Calculated properties

* HfO8Zr3 [Pmm2], neutral Hf antisite on the Zr site (HfZr) (site 1 of 2), supercell of 24 atoms: LDA calculated largest gap near EF 4.037 eV, calculated highest occupied to lowest unoccupied eigenvalue gap 4.037 eV
* Sn2GeSiO8 [P2/m], neutral Sn vacancy, 48-atom cell, from the pure elements: PBEsol energy of formation 10.90 eV
* cadmium(II) oxide(110) slab [F-43m], film thickness 9.0 Å: HSE06+D3(BJ) ionisation energy 6.49 eV
* AlAs4In3(010) slab [Cm], film thickness 6.3 Å: LDA calculated Eg (direct) 0.594 eV
* Sc5Al3N8 [C2/m], neutral Sc vacancy (site 2 of 3), 32-atom cell: PBEsol (remark: doubtful) net spin magnetic moment per cell 0.321 Bohr magnetons, largest local spin magnetic moment μ_spin 0.079 Bohr magnetons
* O8Si2TaY [I-4m2], neutral Si-site vacancy (VSi) (site 2 of 2), supercell of 36 atoms: PBE net spin magnetic moment per cell 4 Bohr magnetons, largest local spin magnetic moment μ_spin 0.425 Bohr magnetons
* anti-CdI2-type tantalum hemicarbide(10-10) slab, film thickness 13.5 Å: PBEsol (remark: doubtful: it includes the strain energy of another functional's geometry) E_surf 4.02 J m⁻²
* AlMoW2 [Imm2]: r2SCAN+rVV10 density of states within about 0.4 eV of the Fermi energy 0.593 states/eV per atom